Simulation summary

barium zirconium borate [R3̄, rhombohedral]
functional: r2SCAN
D_calc: 4.37 g/cm^3
decomposition energy (negative if stable): -23 meV per atom
cohesive energy per atom: 6.89 eV atom⁻¹

copper(II) chloride [I4̄2d, tetragonal]
functional: r2SCAN+U
D_calc: 3.02 g/cm^3
decomposition energy (negative if stable): 99 meV per atom
experiment: CuCl2 (C2/m): density = 3.386 g/cm³

titanium manganese silicide (Ti₂Mn₃Si) [P6₃/mmc, hexagonal]
functional: PBEsol
D_calc: 6.46 g/cm^3
decomposition energy (negative if stable): -8 meV per atom
density of states at the Fermi energy: 0.96 per eV per atom

cobalt gallium vanadium telluride (CoGa₂VTe₆) [C2, monoclinic]
functional: r2SCAN+rVV10
D_calc: 6.43 g/cm^3
decomposition energy (negative if stable): 81 meV per atom
cohesive energy per atom: 3.41 eV atom⁻¹
density of states at the Fermi energy: 0.25 per eV per atom